Computed values

optB88-vdW predicts that AsSbSeTe2 in R3m (remark: doubtful: the gap is so narrow that the bands may be inverted) has a hole mass (harmonic mean over directions) of 0.139 m_e.
DFT-LDA gives rocksalt ScS a bulk modulus of 124 GPa.
HSE06 hybrid DFT predicts that Pb2TiSnO6 in Pmm2 has a calculated smallest direct gap of 3.465 eV.
GGA-PBE predicts that Ga2MgGeN4 in I-4 (+1.5% biaxial strain in the (001) plane) has an energy relative to the unstrained cell of 3.322 meV/atom and a mean in-plane stress, positive in tension of 2.951 GPa.
GGA-PBEsol predicts that w-AlN has a lowest optical phonon at the zone centre (negative if imaginary) of 233.4 cm⁻¹.
GGA-PBEsol predicts that Ga5BAs6 in P3m1 (+3% biaxial strain in the (10-10) plane, other dimensions held) has a mean in-plane stress, positive in tension of 4.822 GPa.
LAK predicts that SnGeSiO6 in P2 has an electron effective mass of 0.46 m_e.
r2SCAN meta-GGA gives tetragonal ScKRb2F6 a formation energy of -3.58 eV/atom.
GGA-PBE predicts that GaAs in P6_3/mmc has a density of states at the Fermi level of 0.407 states/eV per atom and a mean Fermi velocity of 8.346 10⁵ m/s.
GGA-PBEsol predicts that an isolated sheet of ZrHfO3Te has a lattice constant a of 3.212 Å, a lattice constant b of 3.981 Å, a mean distance to the nearest neighbour of 2.167 Å, a height between the outermost atoms of 5.710 Å, a shortest distance from Zr to its first shell of neighbours of 2.097 Å and a longest distance from Zr to its first shell of neighbours of 2.282 Å.
r2SCAN+D3(BJ) predicts that AlBNAs in P-6m2 has a density of 3.129 g/cm³, a mean distance to the nearest neighbour of 1.868 Å, a lattice constant a of 3.236 Å, a lattice constant c of 7.416 Å and a mean distance from the As site to its 3 nearest neighbours of 1.868 Å.
r2SCAN meta-GGA predicts that MnFeGa4O8 in F-43m (-3.6% uniaxial strain along [110]) (remark: not the ground state) has a magnetic moment of 0.65 μB/atom.
GGA-PBEsol gives YVAs2 in P4/mmm a volume of 20.3 Å³/atom.
GGA-PBEsol gives SnHfO4 in P2_1/c an energy relative to the R-3m structure of -93.46 meV/atom.
r2SCAN+rVV10 predicts that Zn2Th in P6/mmm has a formation energy of -0.29 eV/atom.
GGA-PBEsol predicts that In5BSbPAs4 in Pm has a formation energy of 0.02 eV/atom.
PBE+D4 predicts that Al3Ga4InSb8 in R3m (remark: doubtful: it includes the strain energy of another functional's geometry) has a formation energy of -0.06 eV/atom.
GGA-PBE gives SnGeSi2O8 in Cmm2 an electron effective mass of 0.27 m_e.
GGA-PBE predicts that MnO in P4_2/mmc (remark: not the ground state) has a density of 5.083 g/cm³, a mean distance to the nearest neighbour of 1.974 Å, a lattice constant a of 3.014 Å, a lattice constant c of 5.103 Å and a mean distance from the Mn site to its 4 nearest neighbours of 1.974 Å. In the lab, MnO (Fm-3m) shows a density of 5.37 g/cm³ (296 K).
r2SCAN+rVV10 gives chalcopyrite AgInS2 in I-42d (-3% biaxial strain in the (110) plane) a hole mass (harmonic mean over directions) of 0.383 m_e.
PET-OMat-S (machine-learned potential) gives Nb3TaAs2P2 in Pmm2 (+1.2% uniaxial strain along [001]) a volume of 17.1 Å³/atom.
r2SCAN meta-GGA predicts that CrRb2O3 in Cmce has a magnetic moment of 0.00 μB/atom.
WC predicts that Cs2CuSbBr6 in P4/mmm has a volume of 32.8 Å³/atom.
MACE-MPA-0+D3(BJ) (machine-learned potential) predicts that TiSi2O6 in C2 (-1.5% biaxial strain in the (001) plane) has a volume of 14.1 Å³/atom.